Computed values

WC run on B20 CoSi (P213), In substituting for Si, 1 in 16 finished: calculated gap between filled and empty levels = 0.000 eV
BLYP run on ferroelectric LiNbO3 (#161), neutral Nb monovacancy (V(Nb)), 40-atom host supercell finished: net spin moment of the cell = 4.997 μB, largest spin moment on one atom = 0.819 μB
r2SCAN run on Ti6CN5 (C2/m), (010) surface, 13.6 Å film finished: density of states within about 0.2 eV of the Fermi level = 0.380 states/eV per atom
LDA run on monoclinic InGaAlN3 (010) (#8), thickness t = 9.8 Å (remark: doubtful: it includes the strain energy of another functional's geometry) finished: surface energy = 1.97 J/m2